{"formula": "Langmuir–Hinshelwood step H2* + Cl* → HCl* + H* on Al/Sc-terminated Al3Sc(111)", "xc": "RPBE//rev-vdW-DF2", "remark": "not checked against measurements", "surface reaction energy ΔE, each adsorbate in its own cell [eV]": 1.09}
{"formula": "reaction Rh(cod)* → Rh(cyclo[CH2CH2CHCHCH2CHCHCH])* + H* on Rh(111)", "case": "cod: 1,5-cyclooctadiene", "xc": "RPBE//rev-vdW-DF2", "remark": "this method puts whole depositions too far uphill", "surface reaction energy ΔE, each adsorbate in its own cell [eV]": 0.20}
{"formula": "reaction CH2CHCCH2O* + O* → CHCHCCH2O* + OH* on the Ru(10-11) surface", "xc": "r²SCAN+rVV10//rev-vdW-DF2", "remark": "not checked against measurements", "surface reaction energy ΔE, each adsorbate in its own cell [eV]": 0.33}
{"formula": "amorphous hydrogenated silicon carbonitride (a-SiCN:H) containing 39 at.% hydrogen (Si36N22C28H54 model)", "case": "reaction Si-CH3 + NH3 → Si-NH2 + CH4 of one molecule with one Si-CH3 bond, at one 1.87 Å bond picked for a low transition state, with the attacked Si bonded to 2 N and 2 C, and the leaving C to 3 H and 1 Si at angles of 109°, 110° and 114° to the bond", "xc": "rev-vdW-DF2 on r²SCAN+rVV10 geometries", "remark": "the same calculation in r2SCAN+rVV10 missed its lab check on reaction energies; the glass is a bond-switching model", "ΔE_rxn (vs. free molecule + empty glass, by-product removed to the gas phase, negative = favourable) [eV]": -0.86}
{"formula": "amorphous SiO2 surface with an OH density of 4.1 nm⁻²", "case": "reaction O-H* + Mo(NMe2)4 → O-Mo(NMe2)3* + HNMe2 (Mo(NMe2)4 = tetrakis(dimethylamido)molybdenum), 1.45 nm² cell", "xc": "optB88-vdW//r²SCAN+rVV10", "remark": "not checked against measurements; one patch of a glass that a learned potential made; the slab has a lower form", "ΔE, separated reactants → separated products [eV]": -1.35}
{"formula": "N2* dissociation to 2 N* on Ir(211)", "xc": "r²SCAN+rVV10//rev-vdW-DF2", "remark": "not checked against measurements", "surface reaction energy ΔE, each adsorbate in its own cell [eV]": -0.40}
{"formula": "Si(001)-(2×1)-H surface", "case": "reaction SnCl4(g) + H* → SnCl3* + HCl(g) (exchange with a surface group; the two bonds swap partners) at a surface Si atom, 2.36 nm² cell", "xc": "HSE06-D3(BJ)//r²SCAN+rVV10", "remark": "not checked against measurements; other bonds change too", "energy of reaction between isolated reactants and isolated products [eV]": -0.63, "E(adsorbed products) − E(separated reactants), before desorption [eV]": -0.90, "desorption energy of the volatile product [eV]": 0.27}
{"formula": "H atom transfer from adsorbed CH3CH to the Si-terminated NbSi2(10-12) surface, leaving CH2CH*", "xc": "optB88-vdW//rev-vdW-DF2", "remark": "not checked against measurements", "surface reaction energy ΔE, each adsorbate in its own cell [eV]": 0.01}